r2SCAN+rVV10 gives CsKSr2Cl6 in No. 59 an energy of formation of -2.67 eV per atom. G0W0 from r2SCAN predicts that Cs2CaH4 in I4/mmm has a computed excess of the least direct gap over the band gap by G0W0, before the exciton of 0.03 eV. r²SCAN predicts that LuCmO3 in No. 8 has a largest atomic moment of 6.32 μB and a lead of parallel spins over the best other order of -19 meV per magnetic atom. r2SCAN+U gives Sr2CrMoO6 in No. 12 a density of 5.77 g/cm³ and an energy above competing phases of -9 meV/atom. r2SCAN+rVV10 predicts that PbLu2Se4 in P2/m has a computed band gap of 1.87 eV. r2SCAN+rVV10 predicts that CsMnP in P4/nmm has an energy of formation of -0.69 eV per atom. r2SCAN+rVV10 predicts that NaNi3CoO8 in No. 164 has a volume of 10.1 Å³ per atom. GGA-PBE gives β-Mg2P2O7 a density of 3.04 g/cm³, an energy above competing phases of 8 meV/atom and a cohesive energy of 5.41 eV/atom. When Mg2P2O7 (monoclinic, P21/c) is measured, the density is 3.06 g/cm³. r²SCAN gives Cs2CrI4 in No. 123 a net moment of 0.00 μB per atom. r2SCAN+rVV10 gives NiMn2SbO6 in P1 a computed band gap of 0.18 eV. r²SCAN predicts that SrCaCu2N2 in P-4m2 has a density of 4.83 g/cm³, an energy above competing phases of 11 meV/atom and a cohesive energy of 4.13 eV/atom. r²SCAN gives LuAl in Pm-3m a density of 7.88 g/cm³, an energy above competing phases of 31 meV/atom, a cohesive energy of 4.38 eV/atom and a states at Fermi level of 0.37 per eV per atom.